First-principles data

prereaction complex for the ligand exchange RuHCl(CO)3(g) + BH3(g) → RuH2(CO)3(g) + BH2Cl(g), in the singlet electronic state by ωB97X-D3(BJ) -> Ru-Cl distance (bond that the reaction breaks) 2.36 Å, Ru-Cl Mayer bond order (bond that the reaction breaks) 0.91, B-H distance (bond that the reaction breaks) 1.28 Å, B-H Mayer bond order (bond that the reaction breaks) 0.71, Ru-H distance (bond that the reaction forms) 1.87 Å, Ru-H Mayer bond order (bond that the reaction forms) 0.27
RuCl3F + HF → RuCl2F2 + HCl TS (protolysis, gas phase), singlet PES by ωB97X-D3(BJ) (remark: spin-contaminated) -> Ru-Cl distance (breaking bond) 2.46 Å, Ru-Cl Mayer bond order (breaking bond) 0.58, H-F distance (breaking bond) 1.25 Å, H-F Mayer bond order (breaking bond) 0.33, Ru-F distance (forming bond) 2.00 Å, Ru-F Mayer bond order (forming bond) 0.50